DFT results

We ran LAK with a full core hole on r²SCAN geometries on an O atom (neighbours Ga at 1.81 Å (which has 3 O), Ga at 1.91 Å (4 O), In at 2.22 Å (5 O); 3.14 Å from the defect) at an O vacancy (charge +2; the missing O was bonded to 1 In and 1 Ga; nearest metals In at 2.4 Å, Ga at 2.5 Å, In at 3.0 Å, Ga at 3.3 Å and Zn at 3.3 Å) in low-density a-InGaZnO4 model with ρ = 4.75 g·cm⁻³ (1 eV broadening, energy scale calibrated to ZnO's measured peak) (remark: such values missed their lab check; a learned potential made the glass; includes a lasting rearrangement of the glass) and found that its photon energy at which the O K-edge absorption cross section first reaches 0.25 Mb is 531.75 eV, its center of mass of the O K-edge XAS spectrum between 528 and 548 eV is 538.44 eV, its O K-edge XAS peak position (1st of 4 peaks) is 533.9 eV, its O K-edge XAS peak position (peak 2 of 4) is 536.9 eV, its energy of the 3rd of 4 peaks in the O K-edge XAS spectrum is 538.5 eV and its O K-edge XAS peak position (4th of 4 peaks) is 547.2 eV.
When an O atom (neighbours Ga at 1.87 Å (which has 4 O), Ga at 1.88 Å (4 O), Ga at 1.92 Å (4 O); 2.9 Å from the defect) at an O vacancy (charge 0; the missing O was bonded to 1 In and 2 Ga; nearest metals Ga at 1.6 Å, In at 1.7 Å, Ga at 2.8 Å, Ga at 3.2 Å and Ga at 3.6 Å) in non-crystalline In–Ga–Zn oxide with [In]:[Ga]:[Zn] = 2:3:1 (1 eV broadening, energy scale calibrated to ZnO's measured peak) is calculated with LAK with a full core hole on r²SCAN geometries (remark: such values missed their lab check; a learned potential made the glass; includes a lasting rearrangement of the glass), the photon energy at which the O K-edge absorption cross section first reaches 0.25 Mb is 533.30 eV, the center of mass of the O K-edge XAS spectrum between 528 and 548 eV is 538.52 eV, the O K-edge XAS peak position (1st of 2 peaks) is 535.5 eV and the O K-edge XAS peak position (peak 2 of 2) is 537.8 eV.
When an O atom (neighbours Zn at 1.96 Å (which has 4 O), In at 2.07 Å (5 O), In at 2.16 Å (5 O), In at 2.37 Å (6 O)) in non-crystalline In–Ga–Zn oxide with [In]:[Ga]:[Zn] = 2:1:3 (defect-free, quenched sample 6, 1 eV broadening, energy scale calibrated to ZnO's measured peak) is calculated with LAK with a full core hole on r²SCAN geometries (remark: such values missed their lab check; a learned potential made the glass), the photon energy at which the O K-edge absorption cross section first reaches 0.25 Mb is 531.31 eV, the center of mass of the O K-edge XAS spectrum between 528 and 548 eV is 538.40 eV, the O K-edge XAS peak position (1st of 4 peaks) is 532.8 eV, the O K-edge XAS peak position (peak 2 of 4) is 535.1 eV, the energy of the 3rd of 4 peaks in the O K-edge XAS spectrum is 538.1 eV and the O K-edge XAS peak position (4th of 4 peaks) is 544.5 eV.